1. Ag5Zn2Ga2 [P-1]: r²SCAN volume 16.4 Å³ per atom
2. Sr2RhIrGa4 [Amm2]: r²SCAN volume 21.4 Å³ per atom
3. YMo2B6 [Immm]: r²SCAN volume 10.3 Å³ per atom
4. Cs3Dy2YS6 [C2/m]: r²SCAN+rVV10 volume 28.6 Å³ per atom
5. YNb2O5N [P1]: r²SCAN volume 12.3 Å³ per atom
6. Fe4Ni15Al [P4/mmm]: r²SCAN volume 10.9 Å³ per atom
7. Hf3TiAs2P2 [P3m1]: r²SCAN volume 18.1 Å³ per atom
8. Fe3W(PO4)6 [R3]: r²SCAN+U volume 13.4 Å³ per atom
9. Sc4CSb2 [I4/mmm]: r²SCAN volume 20.9 Å³ per atom
10. YCr2Fe10 [Immm]: r²SCAN volume 13.3 Å³ per atom
11. CoTaSe4 [Pmn21]: r²SCAN+rVV10 volume 20.9 Å³ per atom
12. Y2Rh2Ag [P4/mbm]: r²SCAN volume 20.3 Å³ per atom